Calculated properties

1. one Ir atom on free-standing monolayer 1H-WS2 with one W vacancy: r²SCAN+rVV10 (remark: this method missed its lab check) maximum binding energy over all sites, relative to the free atom (positive = bound) 10.20 eV, ΔE at the most stable site vs. bulk Ir -2.62 eV, energy of the lowest-energy site referenced to the adatom on the pristine sheet -7.40 eV